Li3CuO3 [P42/mnm], temperature: 300 by Boltzmann equation in PET-OMat, on a structure that the potential relaxed and DFT didn't => MLIP-BTE fraction of phonon thermal conductivity arising from intermode tunneling at room temperature 15.11 %, four-phonon scattering rate normalized to the total rate for heat-carrying phonons at room temperature (BTE with MLP force constants) 11.1 %, phonon MFP at 50% of cumulative κL at room temperature from the Boltzmann transport equation with an MLIP 38.6 nm, κph(300 K) along a from Boltzmann transport with a machine-learned force field 5.29 W/(m K), κph,b (300 K, MLIP + BTE) 5.29 W/(m K), lattice thermal conductivity κL in the c direction at room temperature from the phonon BTE with a machine learning interatomic potential 4.27 W/(m K)
ScIn3S6 [I41/amd], temperature: 900, bands: hse06, carriers: holes, doping: 19 by derived from AMSET without the carriers' screening of phonons (r2SCAN's bands fitted to HSE06's, with spin-orbit coupling), and from the phonons' Boltzmann equation (r2SCAN) => dimensionless figure of merit at 900 K, optimized over hole concentration, with the phonon thermal conductivity scaled from 300 K 0.388
In2TeSe2 [I41md] by r2SCAN's bands fitted to HSE06's (with spin-orbit coupling) => HSE06+SOC band gap of the bands used 2.02 eV
Zn2CoTa2O8 [C2/c] by r2SCAN, at 300 K with vibrations => r2SCAN volume at room temperature including vibrational effects 12.30 Å³ per atom
K2SiN2 [Ibam] by HSE06 => computed Eg^dir 3.53 eV
CsGaS2-mC16 by Boltzmann equation in r2SCAN+rVV10 => fractional contribution of intermode tunnelling to κph at room temperature from the phonon Boltzmann equation in r2SCAN 5.23 %, ratio of maximum to minimum directional lattice thermal conductivity at room temperature from the Boltzmann transport equation with the r2SCAN functional 5.68, lattice thermal conductivity along the least conductive direction at room temperature (BTE, r2SCAN) 0.67 W/(m K), mean phonon Γ/ω at room temperature (r2SCAN BTE) 3.54 %, orientation-averaged phonon thermal conductivity at room temperature from r²SCAN Boltzmann transport calculations 1.73 W/(m K)
MgSnP2 [I-42d] by HSE06 with spin-orbit coupling where it matters, at 300 K => electron density-of-states effective mass (HSE06) 0.17 m_e
(100)-oriented Cd5Al2Te8 surface [I-4m2] by r2SCAN => ionisation energy 5.54 eV
Sc6As5S [C2/m] by r2SCAN => crystallographic density Dx 4.67 g/cm3, energy relative to competing phases -3 meV/atom, energy of cohesion 5.16 eV per atom, DOS at the Fermi level 0.18 per eV per atom
Ti5Ga3B [P63/mcm] by r2SCAN, from the Fermi surface => ⟨ħω_p⟩ 1.86 eV
Al3Se2S2 [C2/m] by r2SCAN => average volume per atom 19.0 Å³ per atom
Fe11O12 [P-1] by r2SCAN+U => modulus of rigidity (G) 68 GPa, modulus of elasticity in tension 180 GPa
LiAlGeTe4 [I-4] by HSE06 => computed band-gap energy 1.36 eV
La2Zn3Al6 [P-62m] by r2SCAN => net spin moment 0.00 Bohr magnetons per atom
(10-12)-oriented SrAl(BO3)F2 surface [P-62c] by r2SCAN => surface energy 0.78 J m⁻²
TiVO4 [I41md] by r2SCAN+U (remark: the magnetic order is undecided) => largest local moment 0.82 μB, magnetisation μ0M 0.19 T, magnetic energy difference ΔE = E_other − EFM (lowest-energy other order) 1 meV per magnetic atom
Ca3Gd2Bi3 [P63/mcm] by Meep, on r2SCAN => WGP ER (λ = 365 nm) 28.7 dB, wire-grid polarizer transmittance at 365 nm 65 %
GaSiTe [R-3m] by an optimally tuned hybrid (PBE-based) => tuned short-range Hartree–Fock exchange fraction 31.3 %, Wannier spread Ω of the orbital used for tuning 2.13 Å²
CaNi3 [R-3m] by r2SCAN (remark: the magnetic order is undecided) => net spin moment 0.26 Bohr magnetons per atom
C6H5ON2Cl [P21/c] by derived from HSE06+D3, and from the Bethe-Salpeter equation (on r2SCAN's bands, from G0W0's gap), with any spin-orbit correction => E_opt (lowest bright exciton, with any SOC correction) 4.93 eV
(111)-oriented Fe5Co surface [P4/mmm] by r2SCAN => electron work function 4.35 eV
SrBi2O6 [P-31m] by Boltzmann equation in r2SCAN => fractional contribution of intermode tunnelling to κph at room temperature from the phonon Boltzmann equation in r2SCAN 2.58 %, ratio of maximum to minimum directional lattice thermal conductivity at room temperature from the Boltzmann transport equation with the r2SCAN functional 1.89, lattice thermal conductivity along the least conductive direction at room temperature (BTE, r2SCAN) 3.61 W/(m K), mean phonon Γ/ω at room temperature (r2SCAN BTE) 1.34 %, Tr(κL)/3 (r2SCAN, T = 300 K) 5.75 W/(m K)
cesium telluride (Cs2Te) [Pnma] by a photodiode's simulation (drift-diffusion, with HSE06's gap and AMSET on r2SCAN's bands) => photodiode 3 dB bandwidth 1.46 GHz, bandwidth × quantum efficiency 1.46 GHz, photodiode saturation current density 89.4 A/cm², quantum efficiency under 355 nm illumination 100 %
K3FeO3 [C2/m] by r2SCAN => net spin moment 0.00 Bohr magnetons per atom